Computed values

r2SCAN run on tin disulfide [Fd-3m, cubic] finished: V/N = 23.7 A^3/atom